DFT results

We ran HSE06+D3 on carbon diselenide (CSe2) (#64) (pressure: 1.5 GPa) (remark: doubtful: two programs disagree under rVV10) and found that its lowest ω_opt(Γ) (< 0 if imaginary) is 32.98 cm^-1. We ran DFT-PBEsol on In4AlAsBi4 (#160) and found that its atomic volume is 34.7 Å^3/atom. We ran PBEsol+D3(BJ) on cinnabar-type mercury selenide and found that its calculated electronic band gap is 0.49 eV. In experiments on HgSe (F-43m), the band gap is 0.0 eV (zero-gap material). When In5N4 (R-3m) (on the lattice of Sc5N4) is calculated with r2SCAN+D3(BJ), the calculated electronic band gap is 0.00 eV. We ran MACE-MPA-0 (machine-learned potential) on Sc2GeSb (R-3m) and found that its lowest ω_opt(Γ) (< 0 if imaginary) is 118.0 cm^-1. We ran DFT (r2SCAN) on LiSbSe2 (#166) and found that its harmonic average of the effective mass of holes over crystal directions is 0.727 mₑ. We ran DFT-PBEsol on TiVC (#166) and found that its atomic volume is 11.7 Å^3/atom. We ran DFT-PBEsol on TaRh (P21/m) (remark: without LO-TO splitting) and found that its highest Γ-point phonon frequency is 212 cm^-1.